formula & system & functional & remark & result \\
\hline
oxygen vacancy near the SiO$_{2}$/Si(001) interface & 0.0 Å into the Si from interface 1, total charge +1, reaction: Si-H-Si → Si-Si + H on a nearby anion & HSE06 & one path at one site in one model; more than one step, with one saddle converged; not checked against measurements & forward barrier 1.49 eV; reverse barrier 1.22 eV \\
a Si dangling bond (backed by two Ge and one Si) near the interface of HfO2/SiO2 on Si0.75Ge0.25(001) strained to Si & 0.6 Å into the Si0.75Ge0.25 from interface 4, the lower (001) face of Si0.75Ge0.25 against SiO2, total charge 0, reaction: Si-H → H in one of that atom's back bonds & HSE06 & one path at one site in one model; this method missed its lab check & forward barrier 1.56 eV; reverse barrier 0.22 eV; reaction energy (final less initial state) 1.34 eV \\
O vacancy near the interface of La-doped HfO2/SiO2 on Si(001) & 1.8 Å into the amorphous HfO2 from interface 2, the first interface of SiO2 with HfO2, total charge +1, reaction: H in the O vacancy → the vacancy + H on a nearby anion & HSE06 & one path at one site in one model; not checked against measurements & forward barrier 3.14 eV \\
a Si dangling bond (backed by two C and one N) near the interface of nitrided SiO2 on 4H-SiC(11-20) & 0.6 Å into the 4H-SiC from interface 1, total charge 0, reaction: Si-H + HF → Si-F + H2 & HSE06 & one path at one site in one model; an end point may not be fully relaxed; not checked against measurements & forward barrier 1.28 eV \\
As_2O≡Ga• centre near the interface of Al$_{2}$O$_{3}$ on Ga-terminated GaAs(001) & 0.5 Å into the GaAs from interface 2, the lower cation-terminated (001) face of GaAs against Al2O3, total charge +1, reaction: Ga-H + H in a bond of the channel → bare Ga + H2 & HSE06 & one path at one site in one model; the bonds that change differ from those named; the reactants have a lower arrangement; not checked against measurements & forward barrier 0.73 eV; reaction energy (final less initial state) -0.42 eV \\
regular Si-O bond near the interface of monoclinic HfO2(001) on amorphous SiO2 & 0.6 Å into the amorphous SiO2 from interface 1, total charge 0, reaction: Si-O + H2 → Si-H + H-O & HISS & one path at one site in one model; the bonds that change differ from those named; may include a change elsewhere in the stack; more than one step, with one saddle converged; not checked against measurements & forward barrier 2.37 eV; reverse barrier 1.33 eV \\
a regular O atom near the interface of amorphous SiO2 on amorphous InGaZnO4 & 1.2 Å into the amorphous InGaZnO4 from interface 2, total charge +1, reaction: O-H → H on another O, sought towards the channel's middle & HISS & one path at one site in one model; not checked against measurements & forward barrier 0.21 eV; reverse barrier 0.44 eV; reaction energy (final less initial state) -0.23 eV \\
•N≡Si2Ga center near the Si$_{3}$N$_{4}$ interface with polar GaN surfaces & 1.3 Å into the amorphous Si3N4 from interface 1, the Ga face, (0001), of GaN against Si3N4, total charge 0, reaction: N• + H2 → N-H + H & r2SCAN+rVV10 & one path at one site in one model; the start was held apart, and is no minimum; the H2 is bound to the site; the released atom ends up bonded, not free; a doubtful saddle; no saddle lies above both ends; not checked against measurements & forward barrier 0.00 eV \\
intact Zn–O bond near the amorphous HfO$_{2}$/amorphous In$_{3}$GaZn$_{2}$O$_{8}$ interface & 0.4 Å into the amorphous HfO2 from interface 2, total charge 0, reaction: Zn-O + H2 → Zn-H + H-O & HSE06 & one path at one site in one model; the bonds that change differ from those named; not checked against measurements & forward barrier 0.92 eV; reverse barrier 0.90 eV; reaction energy (final less initial state) 0.02 eV \\
near-interface Si dangling bond (back bonds: 2 N, 1 O) in Si$_{4}$O$_{5}$N$_{2}$ on Si(001) & 1.9 Å into the amorphous Si4O5N2 from interface 1, total charge 0, reaction: Si• + HF → Si-F + H & r²SCAN & one path at one site in one model; the bonds that change differ from those named; the released atom ends up bonded, not free; may include a change elsewhere in the stack; not checked against measurements & forward barrier 0.98 eV \\
ordinary bond between two Si atoms near the boundary between SiO$_{2}$ and Si$_{0.75}$Ge$_{0.25}$(001) epitaxially strained to Si & 1.6 Å into the Si0.75Ge0.25 from interface 1, total charge 0, reaction: Si-Si + H2 → Si-H + H-Si & r²SCAN & one path at one site in one model; the reactants have a lower arrangement; not checked against measurements & forward barrier 1.54 eV; reaction energy (final less initial state) -0.04 eV \\
N dangling bond bonded to two Si, close to the interface of Si$_{2}$N$_{2}$O on (001) Si & 0.9 Å into the amorphous Si2N2O from interface 1, total charge 0, reaction: N-H → bare N + H in a nearby bond & HISS & one path at one site in one model; the bonds that change differ from those named; not checked against measurements & forward barrier 2.85 eV \\
oxygen atom at a regular site near the amorphous HfO$_{2}$/amorphous InGaZn$_{4}$O$_{7}$ interface & 6.6 Å into the amorphous InGaZn4O7 from interface 2, total charge +1, reaction: O-H → H on another O, sought towards the channel's middle & r²SCAN & one path at one site in one model; not checked against measurements & forward barrier 0.15 eV; reverse barrier 0.42 eV; reaction energy (final less initial state) -0.27 eV \\
an N dangling bond (backed by two Si) near the interface of Si3N4 on Si(001) & 1.6 Å into the amorphous Si3N4 from interface 1, total charge +1, reaction: among the atoms of N-H + H on an anion, a step that breaks Si-Si, N-H and N-H and forms Si-N, Si-H and N-H & r²SCAN & one path at one site in one model; a more direct path may be much lower; more than one step, with one saddle converged; not checked against measurements & forward barrier 3.58 eV; reverse barrier 4.16 eV \\
regular Si-O bond near the interface of SiO2 on the polar faces of Al0.25Ga0.75N & 1.6 Å into the amorphous SiO2 from interface 1, the metal face, (0001), of Al0.25Ga0.75N against SiO2, total charge 0, reaction: Si-O + H2 → Si-H + H-O & r²SCAN & one path at one site in one model; may include a change elsewhere in the stack; not checked against measurements & forward barrier 1.23 eV; reverse barrier 1.53 eV; reaction energy (final less initial state) -0.30 eV \\
O-vacancy defect near the interface of an amorphous Al$_{2}$O$_{3}$ film on amorphous In$_{3}$GaZn$_{2}$O$_{8}$ & 2.6 Å into the amorphous In3GaZn2O8 from interface 1, total charge 0, reaction: the O vacancy + H2 → 2 H on its cations & RPBE & one path at one site in one model; the reactants have a lower arrangement; not checked against measurements & forward barrier 0.22 eV; reaction energy (final less initial state) -0.48 eV \\